Calculated properties

r²SCAN predicts that Nb2VW (space group P4/mmm) has a ΔHf of -0.01 eV/atom.
r2SCAN+rVV10 gives KPb2NpCl8 (space group P2/m, No. 10) a ΔHf of -1.88 eV/atom.
r²SCAN gives ScTiCu4Ga2 (space group P4/mmm) a ΔHf of -0.34 eV/atom.
r2SCAN+rVV10 predicts that C10H12F4I2N2O2 (space group P21/c, No. 14) has a ΔHf of -0.36 eV/atom.
r2SCAN+U gives Ca3Cr3(PO4)4 (space group P-1, No. 2) a ΔHf of -2.77 eV/atom.
r2SCAN+rVV10 gives Cd2ZrF8·6H2O (space group C2/c, No. 15) a ΔHf of -1.91 eV/atom.
r²SCAN predicts that CoNiGa2 (space group P4/mmm, No. 123) has a ΔHf of -0.29 eV/atom.
r2SCAN+rVV10 predicts that CsGeNbS5 (space group P-1, No. 2) has a ΔHf of -1.00 eV/atom.
r²SCAN gives Sr3Ga2Si4 (space group C2/m, No. 12) a ΔHf of -0.43 eV/atom.
r²SCAN gives Ti4FeN2 (space group Cmcm) a ΔHf of -1.21 eV/atom.
r²SCAN predicts that La4Co2Pd (space group I-42d, No. 122) has a ΔHf of -0.17 eV/atom.
r2SCAN+U+rVV10 predicts that RbTlFeCl4 (space group P-1, No. 2) has a ΔHf of -1.48 eV/atom.
r2SCAN+rVV10 gives RbIn2UBr8 (space group P2/m, No. 10) a ΔHf of -1.26 eV/atom.
r2SCAN+rVV10 gives Sb2TeS2 (space group C2/m, No. 12) a ΔHf of -0.14 eV/atom.
r2SCAN+rVV10 gives BaAu2BiSb (space group P21/m) a ΔHf of -0.65 eV/atom.
r²SCAN predicts that MgNi3Si2 (space group P63/mmc, No. 194) has a ΔHf of -0.47 eV/atom.
r2SCAN+rVV10 gives Ba2CuAuN (space group P4/mmm, No. 123) a ΔHf of -0.54 eV/atom.
r2SCAN+rVV10 gives CsK2Au3Bi2 (space group R-3m, No. 166) a ΔHf of -0.44 eV/atom.
r2SCAN+rVV10 predicts that Rb2CaCdAs2 (space group P-4m2, No. 115) has a ΔHf of -0.84 eV/atom.
r²SCAN predicts that NaLiSnF6 (space group P-31c) has a ΔHf of -2.95 eV/atom.
r2SCAN+rVV10 gives Fr5HBr4 (space group I4/mmm, No. 139) a ΔHf of -1.57 eV/atom.
r²SCAN gives KH3Se2O8 (space group P21/c, No. 14) a ΔHf of -0.98 eV/atom.
r2SCAN+rVV10 gives Cs3Np2OCl10 (space group I4/mmm, No. 139) a ΔHf of -2.37 eV/atom.
r2SCAN+rVV10 predicts that BaInSb (space group Pnma, No. 62) has a ΔHf of -0.92 eV/atom.